Calculated properties

1. AlInAs₂ (R3m), point defect Alᵢ: r2SCAN+rVV10 with HSE06 band edges (remark: further charges may be stable) zero-phonon line energy E_ZPL for capture of a hole by the defect with charge +2 0.74 eV, reorganization energy for hole capture by the q = +2 defect 0.15 eV, average phonon energy for hole capture in charge state +2 28 meV, lower bound on the electron–phonon coupling strength (Huang–Rhys S) for hole capture at defect charge +2 5.3, classical NMP hole-capture barrier (initial charge state +2) 0.59 eV, photoluminescence peak energy for radiative recombination of a valence-band hole with the defect in charge state +2 0.59 eV
2. cubic Lu₂O₃, point defect F_O: DD-RSH-CAM (remark: further charges may be stable) ε(+1/0) − E_v 6.18 eV, E_c − ε(+1/0) 0.65 eV, ε(0/-1) − E_v 6.65 eV, E_c − ε(0/-1) 0.18 eV
3. Sr2Ge2Se5 (P21/c), Se vacancy, site 4e at 0.1 0.09 0.94: r2SCAN+rVV10 with HSE06 band edges (remark: further charges may be stable) ε(+2/+1) − E_v 0.31 eV, E_c − ε(+2/+1) 1.84 eV, ε(+1/0) − E_v 0.50 eV, E_c − ε(+1/0) 1.65 eV, ε(0/-2) − E_v 1.83 eV, E_c − ε(0/-2) 0.32 eV
4. C49 TiSi₂ (Cmcm), Ta at infinite dilution: r2SCAN (remark: it replaces Ti; with a chemical potential of -1.64 eV for the replaced atom) heat of solution ΔH_sol from the pure element -0.94 eV